DFT results

r²SCAN run on amorphous InGaZnO4 (cooled at 270 K/ps), O atom (bonded to 1 In, 2 Ga and 1 Zn; 3.21 Å from the defect) at an O vacancy (charge 0; the missing O was bonded to 1 In and 2 Zn; nearest metals Zn at 1.4 Å, In at 1.7 Å, Zn at 1.8 Å, In at 3.2 Å and Zn at 3.5 Å) (remark: such values missed their lab check; a learned potential made the glass; the structure isn't a minimum in HSE06) finished: electric quadrupole coupling constant C_Q of the O-17 nucleus = 2.51 MHz, EFG asymmetry parameter η = 0.52